Calculated properties

Task: estimate the DD-r2SCANH result for ordered Mg0.5Zn0.5O (space group Pmn2_1, no. 31) (+1.6% biaxial strain in the (001) plane, other dimensions held).
Answer: theoretical band gap 4.59 eV
Measurements on Mg0.5Zn0.5O (alloy) find a band gap of 4.5 eV (film).